First-principles data

1. ScSbS₃ (C2/m): PET-MAD-S 1.6+D3(BJ) (machine-learned potential) volume 21 Å³/atom